intermediate state in Sc-O bond cleavage by HF(aq) in Sc2O3 modeled as the cluster ScF2(H2O)-OSc(OH)2(H2O), 3 further explicit waters, etchant at 1 mol/L, a path on which the metal first binds the new group; at this point: with the bond whole and a new group other than water on the metal
functional: B3LYP-D4/C-PCM
Sc-O distance (bond to the leaving group): 2.106 Å

the second transition state in the aqueous cleavage of the Sc-O bond of Sc(OH)2(H2O)-OSc(OH)2(H2O) (a cluster model of Sc2O3) by F⁻, 3 further explicit waters, etchant at 1 mol/L, a path on which the metal first binds the new group; at this point: Sc-O breaks
functional: B3LYP-D4/C-PCM
Sc-O distance (bond to the leaving group): 3.085 Å
magnitude of the imaginary frequency: 74 cm-1

intermediate in the aqueous cleavage of the Sc-O bond of ScF2(H2O)-OSc(OH)2(H2O) (a cluster model of Sc2O3) by HF with H3O⁺, 3 further explicit waters, etchant at 1 mol/L, its parts already together, a path on which the metal first binds the new group; at this point: with the bond whole and a new group other than water on the metal
functional: B3LYP-D4/C-PCM
Sc-O distance (bond to the leaving group): 2.095 Å

gaseous Sc(OMe)⁺, doublet, cation of: methoxoscandium
functional: ωB97X-D3(BJ)
Sc-O distance: 1.800 Å

the first transition state in the aqueous cleavage of the Sc-O bond of Sc(OH)2(H2O)-OSc(OH)2(H2O) (a cluster model of Sc2O3) by H3PO4, 3 further explicit waters, etchant at 1 mol/L, a path on which the metal first binds the new group; at this point: Sc-O forms
functional: B3LYP-D4/C-PCM
Sc-O distance (bond to the leaving group): 2.070 Å
magnitude of the imaginary frequency: 96 cm-1
Sc-O distance (forming bond): 2.987 Å
angle between the forming bond and the bond to the leaving group: 76 degrees

third transition state in the aqueous cleavage of the Sc-O bond of Sc(OH)2(H2O)-OSc(OH)2(H2O) (a cluster model of Sc2O3) by H2O2 (keeping its O-O bond), 3 further explicit waters, etchant at 1 mol/L, a path on which the metal first binds the new group; at this point: Sc-O breaks
functional: B3LYP-D4/C-PCM
Sc-O distance (bond to the leaving group): 3.009 Å
magnitude of the imaginary frequency: 95 cm-1

transition state in the aqueous cleavage of the Sc-O bond of ScF2(H2O)-OSc(OH)2(H2O) (a cluster model of Sc2O3) by water, 3 further explicit waters, in pure water, hydrolysis; at this point: Sc-O breaks
functional: B3LYP-D4/C-PCM
Sc-O distance (bond to the leaving group): 3.072 Å
magnitude of the imaginary frequency: 81 cm-1

second transition state (TS2) in the mechanism by which HCl cleaves the Sc–O bond of Sc(OH)2(H2O)-OSc(OH)2(H2O) (a cluster representing Sc2O3) in water, 3 further explicit waters, etchant at 1 mol/L, its parts already together, a path on which the metal first binds the new group; at this point: Sc-O breaks
functional: B3LYP-D4/C-PCM
Sc-O distance (bond to the leaving group): 3.249 Å
magnitude of the imaginary frequency: 104 cm-1

the second transition state in the aqueous cleavage of the Sc-O bond of Sc(OH)F(H2O)-OSc(OH)2(H2O) (a cluster model of Sc2O3) by HF with H3O⁺, 3 further explicit waters, etchant at 1 mol/L, its parts already together, a path on which the metal first binds the new group; at this point: Sc-O breaks
functional: B3LYP-D4/C-PCM
Sc-O distance (bond to the leaving group): 3.140 Å
magnitude of the imaginary frequency: 68 cm-1

INT2 structure on the aqueous-phase pathway for Sc–O scission of Sc(OH)2(H2O)-OSc(OH)2(H2O) (a molecular model of Sc2O3) by the HF2⁻ anion, 3 further explicit waters, etchant at 1 mol/L, a path on which the metal first binds the new group; at this point: with the bond whole and a new group other than water on the metal
functional: B3LYP-D4/C-PCM
Sc-O distance (bond to the leaving group): 2.138 Å

the second transition state in the aqueous cleavage of the Sc-O bond of ScF2(H2O)-OSc(OH)2(H2O) (a cluster model of Sc2O3) by HF with H3O⁺, 3 further explicit waters, etchant at 1 mol/L, its parts already together, a path on which the metal first binds the new group; at this point: Sc-O breaks
functional: B3LYP-D4/C-PCM
Sc-O distance (bond to the leaving group): 3.149 Å
magnitude of the imaginary frequency: 51 cm-1